DFT results

| formula | space group | system | functional | remark | result |
|---|---|---|---|---|---|
| beta-Si3N4 | - | Hf substitutional on Si neighboring a vacancy on the N sublattice (HfSi–VN), charge -2, spin 1/2, on the N site with 3 Si at a mean 1.74 Å, about Cs symmetry, nucleus: Si with 4 N at 1.68 to 1.75 Å, 3.29 Å from the atom with the most spin | hybrid DFT (HSE06) | the isotropic part lacks core polarization | ²⁹Si HFC Axx (principal value of smallest magnitude) -37.8 MHz; ²⁹Si principal hyperfine coupling constant (intermediate in magnitude) -38.1 MHz; ²⁹Si principal hyperfine coupling constant of largest magnitude -43.3 MHz |
| clean (-111)-oriented monoclinic HfO2 surface | - | surface O atom (bonded to Hf, and to C of the adsorbate; 0.5 Å above the adsorbate-free surface's top heavy atom) beside reacted CF2 (split into CF (on Hf and O) and F (on Hf)), surface coverage 0.76 nm⁻² | r²SCAN on r²SCAN+rVV10 geometries | other products may be lower | ground-state Bader charge of O -1.25 e; net Bader charge of the core-ionized oxygen atom, core-hole charge included -0.73 e |
| CoSi2 | Fm-3m | interstitial H atom (H_i), a further low-energy site, H surrounded by 2 Si and 2 Co, offset 1.33 Å from the closest undisplaced Si position | DFT (r2SCAN) | - | H vibrational energy ħω (lowest of three modes, frozen host lattice) 45 meV; intermediate ħω of the three localized H modes in a rigid host lattice 67 meV; ħω_max of the three H modes (fixed host) 238 meV |
| Ru(0001) with a quarter monolayer of atomic oxygen adsorbed at hcp hollows in a (2×2) arrangement | - | C atom (bonded to 3 H and N; C-N 1.42 Å; one of 2 alike) of intact adsorbed ZrCp(NMe2)3, surface coverage 0.99 nm⁻² | RPBE ΔSCF on r²SCAN+rVV10 geometries | not checked against measurements | C 1s binding energy plus the adsorbate-free surface's work function, minus the 1s binding energy of C bonded to 3 H and N in gas-phase ZrCp(NMe2)3 -0.70 eV |
| amorphous oxide of In and Ga in the atomic ratio 2:1 | - | O atom (neighbours Ga at 1.80 Å (which has 4 O), In at 2.07 Å (5 O), In at 2.32 Å (5 O)), pristine, quenched model 3, 1 eV broadening, energies calibrated against the measured ZnO peak | r²SCAN with a full core hole | such values missed their lab check; a learned potential made the glass | O K-edge onset energy (σ = 0.25 Mb) 531.51 eV; E_centroid (O K-edge XAS, 528–548 eV) 538.66 eV; 1st peak energy in O K-XANES (of 4 peaks) 533.3 eV; energy of the 2nd of 4 peaks in the O K-edge XANES 537.3 eV; O K-edge absorption peak energy (3rd of 4 peaks) 539.5 eV; E_peak (O K-edge XAS, peak 4 of 4) 545.7 eV |
| a single Hf adatom at a B step (with a triangular microfacet) of Ir(111) | - | - | transition-state theory on r²SCAN+rVV10 | this method missed its lab check on barriers; the program warned about an electronic state | Γ_edge per path for hops along the step foot at 25 °C 4.5 s⁻¹; Γ_edge per path for hops along the step foot at 100 °C 930 s⁻¹; Γ_edge per path for hops along the step foot at 250 °C 400000 s⁻¹; Γ_edge per path for hops along the step foot at 400 °C 1.2e+07 s⁻¹ |
| solid Mn(C7H11)(CO)3 (C7H11 has SMILES C=C(C)[CH-]C(=C)C) | - | molecular crystal, space group P21/m, Z = 2 in the primitive cell | rev-vdW-DF2 | this method missed its lab check on differences between like compounds | ZPE(gas) − ZPE(crystal) -3.2 kJ mol⁻¹ |
| (2×1)-O phase on W(110), with half a monolayer of O in threefold hollow sites | - | recoil ejection of WO from the surface, outward-normal kick to the whole WO group incl. shared ligands, 10 W-W and 2 O-W bonds to the surface, W 1.20 Å below the highest atom, 1.13 nm² cell, 0 K, single trajectory at 10.74 eV recoil | r²SCAN molecular dynamics | - | ΔE_pot(t = 16.56 fs) 1.47 eV; ΔE_pot(t = 34.41 fs) 3.35 eV; ΔE_pot(t = 58.41 fs) 5.06 eV; ΔE_pot(t = 82.41 fs) 6.56 eV; ΔE_pot(t = 112.41 fs) 7.76 eV; ΔE_pot(t = 151.41 fs) 8.85 eV |
| junction of two C40 NbSi2(0001) electrodes across 7 atomic planes of Ta-terminated B1 TaN(111) | - | bottom-to-top order, 3:7:3 commensurate interface supercell (surface cells per layer), max. strain 0.6%, layer-to-layer twist of close-packed rows 17°, then 17° | RPBE | the same calculation in r2SCAN missed its lab check; an idealized interface | work of adhesion between the lower NbSi2 and the TaN 4.07 J m⁻² |
| an O vacancy with added 2 H near the interface of amorphous ZrO2 on amorphous SiO2 | - | 1.2 Å into the amorphous ZrO2 from interface 1 | hybrid DFT (HSE06) | one site in one model; not checked against measurements | total binding energy with respect to 2 isolated H atoms (positive = stable), with the charge state held at +1 4.77 eV; total binding energy with respect to 2 isolated H atoms (positive = stable), with the charge state held at 0 5.83 eV; −ΔE for the capture of 2 free H atoms, EF at the CBM of a-ZrO2 5.83 eV |
| 4H-SiC | - | C-on-Si antisite defect neighboring a S substitutional on C (CSi–SC), lowest formation energy configuration for each q | DFT (r2SCAN) | not checked against measurements | lowest eigenvalue of the elastic dipole tensor in charge state 0 (positive for lattice expansion) -3.7 eV; median of the three elastic dipole tensor eigenvalues for the defect with charge 0 (positive when the crystal tends to expand) -2.8 eV; P1 in the 0 charge state (elastic dipole principal values ordered P1 ≥ P2 ≥ P3, positive for dilatation of the crystal) 14.6 eV |
| rutile (TiO2) | - | Hg substitutional on Ti (HgTi), spin-polarized, total moment 0 μB at charge state 0 and 1 μB at charge state -1, not the lowest-energy structure but a metastable one at charge state 0 | DFT (r2SCAN) | one charge is never the lowest (negative U); depends on the cell's size; from an extrapolated curve; such barriers missed their lab check, and real ones can be far lower | height of the crossing point above the initial-state minimum in the configuration coordinate diagram, electron capture at q = 0 0.35 eV |